freestanding ZrO2 membrane with (011) faces and 6 cation layers, derived from the polar oIII polymorph (Pca2_1), bulk polarization along c, pristine surfaces
functional: LDA on r²SCAN+rVV10 geometries
remark: not checked against measurements; it may have no barrier to the lower form; only metastable
vacuum level at the polarization's positive face minus that at its negative face: -0.96 eV

adsorbed AlH(CH3)Cl on the Al/Cu-terminated (001) facet of the η2 phase of CuAl (lattice parameters a > c > b)
functional: r²SCAN+rVV10//rev-vdW-DF2
remark: the same calculation in rev-vdW-DF2 missed its lab check
adsorption energy (negative if bound): -2.27 eV
formation energy (against Al(s), CH4(g), HCl(g) and H2(g)): -2.22 eV

amorphous In-Ga-Zn oxide (In:Ga:Zn = 10:1:1), hydroxyl's O at an O vacancy holding two H (charge +2)
functional: LAK on r²SCAN geometries
remark: such values missed their lab check; a learned potential made the glass; some sites include a lasting rearrangement of the glass
size of the quadrupole coupling C_Q of ¹⁷O (mean over 7 sites): 5.96 MHz
size of the quadrupole coupling C_Q of ¹⁷O (lowest of 7 sites): 2.51 MHz
size of the quadrupole coupling C_Q of ¹⁷O (highest of 7 sites): 7.06 MHz
scatter (1σ) of the size of the quadrupole coupling C_Q of ¹⁷O (over 7 sites): 1.64 MHz

Sn on one Ti site 2.2 Å below the TiN(100) surface
functional: RPBE on rescaled rev-vdW-DF2 geometries
remark: the same calculation in rev-vdW-DF2 missed its lab check on pure metals
substitution energy (Sn taken from solid α-Sn, Ti returned to solid Ti): 7.15 eV
segregation energy (from the like site 4.2 Å deep, negative if this site is favored): 0.35 eV

(0001) face of beta-Si3N4 carrying 6.0 NH2 sites and 6.0 NH sites per nm², band of the wag of NH2 bonded to Hf and Si (one mode per cell) at the reacting site before the step N-Hf(NH2)(NMe2)2* + NH3 → N-Hf(NH2)2(NMe2)* + HNMe2 (earlier: Hf(NMe2)4 binds at N-H and loses NMe2 as HNMe2, then NH3 replaces the grafted group's NMe2 with NH2, releasing HNMe2), 1.5 nm² surface cell
functional: PBEsol
remark: not checked against measurements
infrared intensity (per cell, field normal to the surface): 23 km/mol

bare (110) surface of NiAl, ordered monolayer of the thiol C8H18S (R-SH → RS* + ½ H2, R = octyl), grafting density 4.33 molecules/nm², 1 per simulation cell
functional: rev-vdW-DF2
number of gauche bonds in the tails: 0 per cell
mean number of bonds to the surface: 2 per molecule
bond length from the molecule's S to the surface's Ni: 2.27 Å
bond length from the molecule's S to the surface's Al: 2.36 Å

bare Mo(110), band of the antisymmetric Mo-O stretch of O bonded to three Mo (the lower in wavenumber of 2 such; one mode per cell) at the reacting site after the step OH* → O* + H* (earlier: OH is adsorbed alone), 1.1 nm² cell
functional: PBEsol
remark: such values missed their lab check in r2SCAN+rVV10; the product may have lower forms
harmonic wavenumber: 364 cm-1

freestanding 1L h-BN, one impact of a neutral 50 eV Ar atom, incident at 75° from the normal, on a line that passes 1.75 Å from N at the top and 1.78 Å from B at the top, slab at 0 K
functional: r²SCAN molecular dynamics
remark: not checked against measurements; one trajectory, not a mean
kinetic energy of the reflected Ar: 45.53 eV
share of its energy that the reflected Ar keeps: 91.1 %
exit angle of the reflected Ar (from the normal): 76 degrees
scattering angle of the reflected Ar (from its incident direction): 29 degrees